DFT results

Task: estimate the r²SCAN result for La2MnSb4 [P-4m2].
Answer: G 28 GPa and Young's modulus 72 GPa

Task: estimate the GGA-PBEsol result for tetragonal CaYCu4Si4 [P4/mmm].
Answer: net magnetic moment μ 0.00 Bohr magnetons per atom

Q: What does the study of adsorption in HSE06 (starting from r2SCAN+rVV10's structures) give for monoclinic LuMoO4(0 1 0) [C2/c]?
A: The H2O adsorption energy (HSE06) is -0.84 eV.

Task: estimate the DD-r2SCANH with spin-orbit coupling result for kesterite CuZn2InS4.
Answer: bandgap difference (lowest direct − fundamental, DD-r2SCANH) 0.00 eV

Q: What does r²SCAN give for MgSi16O32 [P2/m]?
A: The incompressibility is 20 GPa.

Task: estimate the r²SCAN result for triclinic Al9As8N [P1].
Answer: mass per unit volume 3.76 g/cm³, energy relative to competing phases 107 meV atom⁻¹ and atomisation energy per atom 3.97 eV atom⁻¹

As measured, CaSiF6 (phase not stated) has a density of 2.66 g/cm³ (291 K).
Q: What does HSE give for rhombohedral CaSiF6 [R-3]?
A: The calculated direct band gap is 9.71 eV, the mass per unit volume is 2.49 g/cm³ and the energy relative to competing phases is -68 meV atom⁻¹.

Task: estimate the HSE result for cubic TlIn26P27 [F-43m].
Answer: calculated bandgap 1.34 eV

Q: What does r²SCAN give for the (010) surface of Hf3Se [Cmcm]?
A: The specific surface energy is 1.40 J m-2.

Q: What does DFT-LDA give for monoclinic Bi3TeS6 [P2_1/m]?
A: The formation energy from the elements is -0.28 eV atom⁻¹.

Experiment gives LaLuO3 (Pnma) a static permittivity of 22 (perovskite, single crystal).
Task: estimate the r²SCAN result for LaLuO3 [Pnma].
Answer: static relative permittivity 32.3

Task: estimate the r²SCAN result for orthorhombic CaRh2Si(1 0 1) [Pnma].
Answer: E_vac − EF 2.77 eV

Experiment gives TaN (hcp) a Young's modulus of 575.6 GPa.
Task: estimate the r²SCAN result for theta-TaN [P-6m2].
Answer: G 258 GPa and Young's modulus 624 GPa

Q: What does r2SCANh give for AgCu2AsTe4 [I-42m]?
A: The V/N is 27.9 Å³ per atom.

When Ge2Sb2Te5 (P-3m1) is measured, the density is 6.35 g/cm³ (trigonal, single crystal, X-ray density).
Q: What does r2SCAN+D4 give for hexagonal Ge2Sb2Te5 [P-3m1]?
A: The mass per unit volume is 6.17 g/cm³, the energy relative to competing phases is 30 meV atom⁻¹ and the total density of states (TDOS) at EF is 0.05 per eV per atom.

Task: estimate the r²SCAN result for an isolated Nb solute atom in tetragonal Hf5BN4 [I4/m].
Answer: niobium heat of solution 0.68 eV, solution energy of Nb referenced to its chemical potential at saturation 1.00 eV and relaxation volume of the Nb solute -2.3 Å3

Q: What does HSE give for RbLiTe [P4/nmm]?
A: The calculated direct band gap is 3.12 eV.

Q: What does r²SCAN give for tetragonal CaMnC [P4/nmm]?
A: The maximum local magnetic moment is 1.88 Bohr magnetons, the saturation magnetisation μ_0M_s is 0.00 T, the abs(P(EF)) is 0.00 % and the energy advantage of parallel spin alignment over the best alternative arrangement is -12 meV per magnetic atom.

Task: estimate the G0W0@r2SCAN result for monoclinic Cs2Mo3O10 [C2/c].
Answer: calculated minimum direct gap minus fundamental gap from G0W0, excluding exciton binding 0.07 eV

Task: estimate the r2SCAN+rVV10 result for Cu3TaTe4 [P-43m].
Answer: mass per unit volume 7.12 g/cm³, energy relative to competing phases -70 meV atom⁻¹ and atomisation energy per atom 4.14 eV atom⁻¹

Task: estimate the RPBE result for the (21-30) surface of PtCd2In [P63/mmc].
Answer: specific surface energy 0.59 J m-2

Q: What does HSE give for imiterite (Ag2HgS2) [P21/c]?
A: The calculated direct band gap is 1.44 eV.

Q: What does r²SCAN give for monoclinic Ir8As23S [Pm]?
A: The formation energy from the elements is -0.47 eV atom⁻¹.

Task: estimate the r²SCAN result for monoclinic BaAu2Bi2(1 0 0) [P2_1/m].
Answer: E_vac − EF 3.83 eV

Task: estimate the r2SCANh result for orthorhombic Sn16O31Te [Fmm2] (spin polarization neglected).
Answer: V/N 12.5 Å³ per atom

Task: estimate the r²SCAN result for cubic BiCu3Ni4O12 [Im-3].
Answer: net magnetic moment μ 0.20 Bohr magnetons per atom

Task: estimate the r²SCAN result for orthorhombic BaLaGaO4(1 0 3) [P2_12_12_1] (remark: with the H2O split).
Answer: adsorption energy for H2O bound to a cationic metal or metalloid centre -2.57 eV

Task: estimate the r²SCAN result for hexagonal Y4TlInSe2 [P-6m2].
Answer: V/N 26.9 Å³ per atom

Q: What does r²SCAN give for orthorhombic TiGeSi [Cmcm]?
A: The G is 93 GPa and the Young's modulus is 223 GPa.

Q: What does r²SCAN give for La15Ni8O32 [Cm] (remark: the magnetic order is undecided)?
A: The net magnetic moment μ is 0.16 Bohr magnetons per atom.

Q: What does r²SCAN give for tetragonal Tb2Pt2Pb [P4/mbm]?
A: The formation energy from the elements is -1.17 eV atom⁻¹.

Q: What does derived from HSE06, and from the study of doping limits (r2SCAN, against HSE06's band edges) give for Y2O2Se [P-3m1]?
A: The energy difference between the n-type and p-type doping limits is 4.34 eV.